DFT results

Formula	Case	Functional	Remark	O K-edge XAS onset shift vs. the same atom in the defect-free structure [eV]	Shift in the center of gravity of the O K-edge absorption relative to the same atom without the defect [eV]
amorphous In-Ga oxide (In:Ga = 1:2)	O atom (of a hydroxyl; neighbours Ga at 1.93 Å (which has 5 O), In at 2.41 Å (7 O); H at 0.971 Å; 0.97 Å from the defect) at interstitial H (charge +1; as a hydroxyl; nearest metals Ga at 2.3 Å, In at 2.7 Å, Ga at 3.1 Å, In at 3.3 Å and Ga at 3.3 Å)	r2SCAN with a full core hole	such values missed their lab check; a learned potential made the glass	1.99	0.75
amorphous Ga-Zn-O with Ga:Zn = 1:5	O atom (neighbours Ga at 1.91 Å (which has 4 O), Zn at 1.92 Å (4 O), Zn at 1.97 Å (3 O), Zn at 2.06 Å (3 O); 2.77 Å from the defect) at an O vacancy (charge 0; the missing O was bonded to 4 Zn; nearest metals Zn at 1.6 Å, Zn at 1.7 Å, Zn at 1.7 Å, Zn at 1.9 Å and Zn at 3.7 Å)	LAK with a full core hole on r2SCAN geometries	such values missed their lab check; a learned potential made the glass	-0.68	-0.02
amorphous In-Ga-O with In:Ga = 1:5	O atom (neighbours Ga at 1.85 Å (which has 4 O), Ga at 1.88 Å (4 O), Ga at 1.97 Å (4 O); 2.48 Å from the defect) at an O vacancy (charge +2; the missing O was bonded to 4 Ga; nearest metals Ga at 2.1 Å, Ga at 2.3 Å, Ga at 2.4 Å, Ga at 2.7 Å and Ga at 3.1 Å)	LAK with a full core hole on r2SCAN geometries	such values missed their lab check; a learned potential made the glass; includes a lasting rearrangement of the glass	-0.10	-0.30